According to RPBE, an ordered alloy formed by replacing 1 out of every 16 Cu atoms with Ti in Cu (copper) (Fm-3m, #225) (neutral Cu15Ti cell of space group Im-3m, uniaxial tension along [110], other stress components relaxed) has a true tensile stress (at 8.1% tensile strain) of 3.73 GPa, a true tensile stress (at 8.8% tensile strain) of 3.60 GPa and a true tensile stress (at 10% tensile strain) of 3.09 GPa.